DFT results

AlPSe3S (P1); r2SCAN+rVV10; shear modulus μ: 16.8 GPa; modulus of elasticity in tension: 41.6 GPa; Poisson's coefficient ν: 0.24; crystallographic density Dx: 3.63 g/cm3; hydrostatic bulk modulus: 25.5 GPa; universal elastic anisotropy (AU): 2.9
Ta4Nb4Pd (I4/mmm); r2SCAN meta-GGA; mean Ta Bader volume: 17.7 Å3; mean Nb Bader volume: 16.9 Å3; mean Pd Bader volume: 19.9 Å3
RbPuO4 (P2_1/c); r2SCAN meta-GGA; total magnetic moment per atom: 0.00 μB per atom
AgGa8Al6 (P-3); r2SCAN meta-GGA; interband part of Im ε(ω) at a photon energy of 3 eV: 12; interband part of Im ε(ω) at a photon energy of 5 eV: 2.6
Y4SnTe3 (I4/mmm); r2SCAN+rVV10; absorption cross section per particle volume (C_abs/V) for a small sphere immersed in water, 400 to 700 nm: 17 μm²/μm³; absorption cross section per particle volume (C_abs/V) for a small sphere immersed in water, 700 to 1350 nm: 14 μm²/μm³
K6AmO6 (R-3); r2SCAN meta-GGA; μ_0M_s: 0.14 T
Ni5Cu2SiB2 (P4/mbm); r2SCAN meta-GGA; real part of the dielectric function at 633 nm: -9.9; imaginary part of the dielectric constant at a wavelength of 633 nm: 16
MnCr2VTe6 (R3); r2SCAN+rVV10; unsigned on-site spin magnetic moment (Mn, w/ SOC): 3.98 μ_B; unsigned on-site spin magnetic moment (Cr, w/ SOC): 3.27 μ_B; unsigned on-site spin magnetic moment (V, w/ SOC): 2.23 μ_B; unsigned on-site spin magnetic moment (Te, w/ SOC): 0.19 μ_B; total spin moment (SOC included): 12.14 μB per formula unit